First-principles data

| Formula | Space group | Functional | Result |
|---|---|---|---|
| BaP2SrZn | Cmc2_1 | r2SCAN+rVV10 | dNN(Zn–P) 2.49 angstrom; dNN(Sr–P) 2.95 angstrom; dNN(Ba–P) 3.11 angstrom |
| Ca2Mg2As2O | I4/mmm | r2SCAN | dNN(Mg–O) 2.10 angstrom; dNN(Ca–O) 2.48 angstrom; dNN(Mg–As) 2.87 angstrom |
| Mo3S4Se2Te2W | P3m1 | r2SCAN+rVV10 | dNN(Mo–S) 2.43 angstrom; dNN(W–S) 2.43 angstrom; dNN(Mo–Se) 2.52 angstrom; dNN(Mo–Te) 2.68 angstrom |
| Cu2GeSe4Zn | I-4 | r2SCAN | dNN(Cu–Se) 2.39 angstrom; dNN(Ge–Se) 2.41 angstrom; dNN(Zn–Se) 2.45 angstrom |
| CaO6Sn2Sr | Pmn2_1 | r2SCAN | dNN(Sn–O) 2.06 angstrom; dNN(Ca–O) 2.37 angstrom; dNN(Sr–O) 2.46 angstrom |
| Sn2Sb2Te4S | P-3m1 | r2SCAN+rVV10 | dNN(Sn–S) 2.93 angstrom; dNN(Sb–Te) 2.99 angstrom; dNN(Sn–Te) 3.12 angstrom |
| CrPSe4 | C2/m | r2SCAN+rVV10 | dNN(P–Se) 2.18 angstrom; dNN(Cr–Se) 2.52 angstrom |
| N2V3 | R-3c | r2SCAN | dNN(V–N) 1.96 angstrom |